Computed values

crystal; space group; theory; formation enthalpy [eV per atom]
TiZrGe; Ima2; MACE-MPA-0 (machine-learned potential); -0.60
ordered Mg0.5Zn0.5Se; R-3m; r²SCAN+D3(BJ); -1.00